Calculated properties

Task: estimate the HSE06 ΔSCF on r²SCAN+rVV10 geometries result for a surface O atom (bonded to H and Si, and to Ni of the adsorbate; 0.4 Å below the adsorbate-free surface's top heavy atom) beside the adsorbed product of the step O-H* + Ni(iPr-amd)2 → O-Ni(iPr-amd)* + HiPr-amd (iPr-amd = N,N'-diisopropylacetamidinato) on (101) face of alpha-cristobalite SiO2 carrying 4.9 hydroxyls per square nanometre as single silanols (surface coverage 0.61 nm⁻²) (remark: its lab check passed, but had no case like this; the product may have lower forms).
Answer: core-level O 1s binding energy (from the vacuum level of the adsorbate-free surface, calibrated to one measured line) 539.23 eV and core-level O 1s binding-energy shift (relative to the substrate's own line) 1.28 eV

Task: estimate the DFT (PBEsol) result for a rutile-type TiO2–ZrO2 superlattice with (101) interfaces (3/1 periodicity in cation planes, lattice fixed at its zero-stress parameters, space group P21/c, directions as in ideal rutile, single domain at T = 0 K) (remark: the same calculation in r2SCAN+rVV10 missed its lab check; the rutile cell can't hold a distortion that may lower it; undoped rutile TiO2 comes out much too soft).
Answer: permittivity between fields of ±1 MV/cm (normal to the layers) 154, polarization induced by 1 MV/cm (normal to the layers) 13.58 μC/cm² and energy density stored at 1 MV/cm (normal to the layers) 6.37 J/cm³

Task: estimate the DD-r²SCAN result for the point defect Cd_{Ge} in Ge (global-minimum configuration found for each charge state).
Answer: lowest principal value of the elastic dipole (positive if it expands the crystal) (charge 0) 2.5 eV, middle principal value of the elastic dipole (positive if it expands the crystal) (charge 0) 2.5 eV and highest principal value of the elastic dipole (positive if it expands the crystal) (charge 0) 10.0 eV

Task: estimate the DFT (r2SCAN) result for the O_{F}-Y_{Ca} complex in fluorite CaF2 (q = +1, point group Cs).
Answer: bond length O-Y (at the defect) 2.297 Å and net spin moment 1 μB

Q: What does HSE06 on r²SCAN geometries give for Zn2SnO4 (P4122) with Sb on 25% of the Sn sites (3.1×10²¹ cm⁻³) (periodic array of neutral dopants, at the undoped r2SCAN lattice, no spin-orbit coupling) (remark: this method missed its lab check)?
A: The computed change in the band gap (undoped host with as many electrons in jellium) is -0.291 eV, the rise of the absorption edge (undoped host with as many electrons in jellium) is 1.766 eV, the optical effective mass (undoped host with as many electrons in jellium) is 0.539 m_e and the unscreened plasma energy (undoped host with as many electrons in jellium) is 2.81 eV.

Task: estimate the DFT (PBEsol) result for hexagonal Co (No. 194) (under (11-22)[11-2-3] shear, all other stress components relaxed).
Answer: strain normal to the plane (at 12.2% shear strain) 3.2 % and strain normal to the plane (at 14% shear strain) 4.3 %

Task: estimate the ωB97M-V/SMD//B3LYP-D4 result for the aqueous cleavage of the Si-N bond of SiF3-NHSi(CH3)3 (a cluster model of SiCN) by OH⁻ (3 further explicit waters, etchant at 1 mol/L, associative path) (remark: this method missed its lab check).
Answer: Gibbs energy of the reactant complex relative to the separated reactants (25 °C) 28.3 kJ/mol, Gibbs energy of the first transition state relative to the separated reactants (Si-O forms and H transfer, 25 °C) 31.6 kJ/mol, Gibbs energy of the first intermediate relative to the separated reactants (adduct, 25 °C) -64.3 kJ/mol, Gibbs energy of the second transition state relative to the separated reactants (H transfer, 25 °C) -12.0 kJ/mol, Gibbs energy of the second intermediate relative to the separated reactants (adduct, 25 °C) -20.2 kJ/mol and Gibbs energy of the third intermediate relative to the separated reactants (adduct, 25 °C) -39.3 kJ/mol

Task: estimate the rev-vdW-DF2 result for the reaction Zr(C2H5)Cp2Cl* + H* → ZrCp2Cl* + C2H6* on Al-terminated D023-ZrAl3(110) (remark: this method missed its lab check; a lower minimum lies just before the saddle).
Answer: activation barrier from the separately adsorbed reactants 0.63 eV